Calculated properties

Calculations on Fr2NaGdCl6 (space group Fm-3m) with r²SCAN+rVV10 yield an effective density of states for holes at T = 300 K of 7.4e+20 cm^-3, a ΔE to next VB (same spin) of 0.00 eV and a separation of the valence-band edges of the two spin channels of 0.00 eV.
Calculations on AcUPu2O8 (space group Pmmm) with r2SCAN yield a U–O nearest-neighbor distance of 2.17 Å, a Pu–O nearest-neighbor distance of 2.30 Å and an Ac–O nearest-neighbor distance of 2.51 Å.
Calculations on Pd8ZnP2 (space group C2/m) with r2SCAN yield a Pd–P nearest-neighbor distance of 2.33 Å and a Pd–Zn nearest-neighbor distance of 2.58 Å.
Calculations on Mg6IrZn5 (space group P2/m) with r2SCAN yield a n(Ir 5d) per atom summed over filled states of 8.7, an occupied Ir 5d band center relative to the Fermi level of -2.37 eV, a n(Zn 3d) per atom summed over filled states of 10 and an occupied Zn 3d band center relative to the Fermi level of -7.64 eV.
With r2SCAN, we obtain for CaY2Ga9 (space group P4/mmm) a Bader volume averaged over Ca sites of 12.7 Å³, a Bader volume averaged over Y sites of 15.3 Å³ and a Bader volume averaged over Ga sites of 21.0 Å³.
Calculations on MgAu3Al2 (space group P4/mmm) with r2SCAN yield a Bader volume averaged over Mg sites of 5.7 Å³, a Bader volume averaged over Au sites of 26.5 Å³ and a Bader volume averaged over Al sites of 7.1 Å³.
With r2SCAN, we obtain for Zr6CuO (space group P-1) a Zr–O nearest-neighbor distance of 2.21 Å and a Zr–Cu nearest-neighbor distance of 2.63 Å.
With r²SCAN+rVV10, we obtain for Pb9O4Br10 (space group P4/n) an average partial charge on lead by Bader partitioning of 1.27 e, an average partial charge on oxygen by Bader partitioning of -1.24 e and an average partial charge on bromine by Bader partitioning of -0.65 e.